DFT results

α-cristobalite SiO2(101) with a single-silanol density of 4.9 nm⁻², band of the Si-O stretch of OH bonded to Si and Sn (one mode per cell) at the reacting site before the step Sn-O-H* + HfCl4 → Sn-O-HfCl3* + HCl (earlier: SnCl4 binds at O-H and loses Cl as HCl, then H2O replaces the grafted group's Cl with OH, releasing HCl (three times)), 1.6 nm² cell
functional: rev-vdW-DF2
d_avg of the bonds involved in the stretching mode: 1.687 Å

polar orthorhombic HfO2 (space group 29) with cation-site Al at 12.5% and compensating O vacancies on 3.12% of the O sublattice, clamped to the polar phase's (111) plane at -2% biaxial strain, in its own lowest orientation, one quasi-random Hf28Al4O62 cell
functional: r2SCAN+rVV10
crystal volume per cation-sublattice site: 31.93 Å^3
half the trace of the in-plane stress tensor (tensile positive): -7.8 GPa

6-layer MoS2 with the layer registry AbA/BcB/AbA/CaC/BcB/CaC, sites lettered from the bottom, anions in capitals
functional: rev-vdW-DF2
remark: not checked against measurements
Ev vs. top-surface vacuum level: -5.447 eV
EC − E_vac,top: -4.582 eV

SiH4* → SiH3* + H* step on Si-terminated TaSi2(10-12) at a N(CH3)2 precoverage of 3.9 nm⁻², 1.53 nm² cell
functional: optB88-vdW//rev-vdW-DF2
remark: the same calculation in rev-vdW-DF2 missed its lab check on clean surfaces' barriers; the layer rearranges into a higher form than its reference, and a lower one may exist
activation energy (Ea) relative to the adsorbed reactant state: 0.07 eV
transition-state level on the energy profile, with the gas-phase reactant as zero: -0.05 eV
difference in gas-referenced transition-state energy between the covered and clean surfaces (covered − clean): 0.53 eV

attack by H2PO4⁻(aq) on the SiON model cluster Si(NH2)3-OSiH3 with rupture of the Si–O bond, 3 further explicit waters, etchant at 1 mol/L, associative path
functional: LC-ωPBE-D3(BJ)/SMD//B3LYP-D4
remark: this method missed its lab check; the change with temperature is unreliable; probably overstates the barrier, as another protonated group would leave first
log10(k_Eyring/s⁻¹) per bond at 80 °C with 1 mol/L etchant: -1.8
log10(k_Eyring/s⁻¹) per bond at 160 °C with 1 mol/L etchant: 1.1

amorphous Ga-Zn mixed oxide with a molar Ga-to-Zn ratio of 1:2, Zn atom (bonded to 4 O; 3.92 Å from the defect) at an O vacancy with one H 2.6 Å away (charge -1; as H on metal; the missing O was bonded to 4 Zn; the metals nearest to the vacant site are Zn at 1.5 Å, Zn at 1.6 Å, Zn at 1.8 Å, Zn at 2.1 Å and Zn at 3.5 Å)
functional: LAK on r2SCAN geometries
remark: such values missed their lab check; a learned potential made the glass; metals trap two of the electrons, and in HSE06 such forms are almost never as stable as charge +1
nuclear quadrupole coupling constant C_Q of ⁶⁷Zn: 36.7 MHz

amorphous In-Zn mixed oxide with a molar In-to-Zn ratio of 5:1, In atom (bonded to 5 O at 2.07 to 2.28 Å) (the higher in coupling of 2 such), defect-free, quenched sample 6
functional: HSE06 on r2SCAN geometries
remark: such values missed their lab check, which had only other elements; a learned potential made the glass
nuclear quadrupole interaction constant C_Q(¹¹⁵In): -132 MHz

monoclinic HfO2 (P21/c), Mg on Hf's site next to W on Hf's site, charge -2, spin 1, about C1 symmetry, nucleus: W with 7 O at 1.96 to 2.22 Å, part of the defect and with the most spin
functional: PBEsol on HSE06 geometries
N↑ − N↓ in the atom's Voronoi cell: 1.355 electrons

ZnGaInO4 (P2/m), complex of a tin-for-gallium substitution and a vacancy on the indium sublattice, with its cations ordered, on the In site with 6 O neighbours at a mean 2.19 Å, net spin 2 μB at charge 0 and 1 μB at charge -1
functional: HSE06 + one-dimensional multiphonon theory
remark: one charge is never the lowest (negative U); the same atoms are lower as another defect; the carrier changes its orbital on the way; from an extrapolated curve; near or past the s-wave limit, so it only shows fast capture; such values missed their lab check badly, and real capture can be far faster
direct multiphonon hole capture cross-section at 300 K, charge state -1: 1.1e-13 cm²
direct multiphonon hole capture cross-section at 150 K, charge state -1: 2.6e-13 cm²
direct multiphonon hole capture cross-section at 450 K, charge state -1: 6.6e-14 cm²
hole capture coefficient Cp at 300 K by direct multiphonon capture, initial charge state -1: 9.3e-07 cm³/s
Ea(σp) near 300 K, q = -1 before capture: -0.03 eV

bixbyite In2O3, arsenic-for-oxygen substitution, net spin 0 μB at charge +3 and 1 μB at charge +2, in a metastable form at charge +3
functional: HSE06 hybrid DFT
remark: it has rearranged away from the named sites; a lower electronic state was found; one charge is never the lowest (negative U); one vibration describes it poorly; such values missed their lab check
Huang–Rhys factor S for relaxation in charge state +3 from the geometry of charge state +2: 44
ħω_eff, charge state q = +3, along the +3/+2 configuration coordinate: 50 meV
ħω_eff, charge state q = +2, along the +3/+2 configuration coordinate: 34 meV

aqueous cleavage of the Ge-H bond of Ge(GeH3)3-H (a cluster model of germanium) by HF with H3O⁺, 3 further explicit waters, etchant at 1 mol/L, its parts already together, direct path with no adduct
functional: LC-ωPBE-D3(BJ)/SMD//B3LYP-D4
remark: this method missed its lab check
Gibbs energy change ΔG for forming the prereaction complex from the separated reactants at 25 °C: 22.4 kJ mol⁻¹
ΔGTS relative to the free reactants at 25 °C (Ge–F formed, Ge–H broken, 3 H transferred): 136.2 kJ mol⁻¹
Gibbs free energy change from the separated reactants to the product complex at 25 °C: 18.1 kJ mol⁻¹

MoCl5 adsorbed on Si-terminated Mo3Si(110) precovered with 14.8 H per nm², 1.35 nm² cell
functional: rev-vdW-DF2
remark: this method missed its lab check on clean surfaces; the layer rearranges into a higher form than its reference, and a lower one may exist; it may split as it lands
change in E_ads with respect to the pristine surface (positive = less strongly bound): 0.50 eV

outward diffusion of O at the Si-terminated ZrSi2(021) surface, axes c < a < b, the most weakly bound atom of an adsorbed layer of 4.9 O atoms/nm² (3 per cell), with the others left on the surface, from its most stable site 2.58 to 5.16 Å deep to that up to 2.58 Å deep
functional: rev-vdW-DF2 + harmonic transition-state theory
remark: not checked against measurements
common logarithm of the first-order rate constant (s⁻¹) at 200 °C: 7.4
common logarithm of the first-order rate constant (s⁻¹) at 300 °C: 8.4
common logarithm of the first-order rate constant (s⁻¹) at 400 °C: 9.1

chd adsorbed on Mo(110) precovered with 2.3 acac per nm², 1.75 nm² cell, acac: acetylacetonate, chd: 1,3-cyclohexadiene
functional: rev-vdW-DF2
remark: the layer has a lower arrangement that the search missed
net Bader charge of the adsorbate: -0.90 e
change in work function due to adsorption: -0.35 eV
maximum harmonic vibrational wavenumber of the adsorbate: 3073 cm-1

ZnO, vanadium-for-zinc substitution, net spin 0 μB at charge +3 and 1 μB at charge +2
functional: DD-r2SCAN + one-dimensional multiphonon theory with HSE06 coupling
remark: other routes probably dominate; the repulsion is overstated; such values missed their lab check badly, and real capture can be far faster
direct multiphonon hole capture cross-section at 300 K, charge state +2: 3.6e-24 cm²

perovskite cell of 8 CaTiO3 units with co-substitution of 4 Ca by Sr and 4 Ti by Zr, one quasi-random cell, stress-free, space group P1, pseudocubic axes a ≤ b ≤ c
functional: DFT (PBEsol)
remark: not checked against measurements
cell length a: 3.929 Å
lattice parameter b: 3.959 Å
cell length c: 3.999 Å
cell volume divided by the number of formula units: 62.21 Å^3